Computed values

tetragonal GaAl2N3 (I-4m2), under an applied pressure of 1.5 GPa; PET-OMat-S (machine-learned potential); volume per atom: 10.9 Å³/atom
orthorhombic Zr3Ga5 (Pmmm); hybrid DFT (HSE06); volume per atom: 18.0 Å³/atom